Calculated properties

DFT-r2SCAN gives triclinic Li2GdScNb20O32 (P1) a theoretical density of 5.92 g/cm³ and an energy relative to the most stable decomposition products of 109 meV atom⁻¹.

r2SCAN+rVV10 gives triclinic K2PbSnBr2Cl4 (P1) a theoretical density of 3.71 g/cm³, an energy relative to the most stable decomposition products of 34 meV atom⁻¹ and an energy of cohesion of 3.25 eV atom⁻¹.

DFT-r2SCAN predicts that orthorhombic copper cadmium germanium sulfide has a theoretical density of 4.62 g/cm³, an energy relative to the most stable decomposition products of -3 meV atom⁻¹ and an energy of cohesion of 3.58 eV atom⁻¹. As measured, it has a density of 4.6067 g/cm³ (orthorhombic, from X-ray cell).

DFT-r2SCAN gives Co2Ni (P-3m1) a theoretical density of 9.20 g/cm³, an energy relative to the most stable decomposition products of 39 meV atom⁻¹, an energy of cohesion of 4.69 eV atom⁻¹ and a density of states at the Fermi level of 0.82 per eV per atom.

DFT-r2SCAN predicts that InRe3N6 (P6322) has a theoretical density of 10.63 g/cm³.

DFT-r2SCAN gives Ni2Pd6CuAu3Al6 (Amm2) a theoretical density of 10.24 g/cm³, an energy relative to the most stable decomposition products of 31 meV atom⁻¹, an energy of cohesion of 4.49 eV atom⁻¹ and a density of states at the Fermi level of 0.35 per eV per atom.

DFT-PBEsol gives hexagonal CuBe4AlO6 (P63/mmc) a theoretical density of 3.95 g/cm³ and an energy relative to the most stable decomposition products of 7 meV atom⁻¹.

r2SCAN+rVV10 gives monoclinic MgCdIn2I6 (P21/m) a theoretical density of 5.25 g/cm³, an energy relative to the most stable decomposition products of 14 meV atom⁻¹ and an energy of cohesion of 2.49 eV atom⁻¹.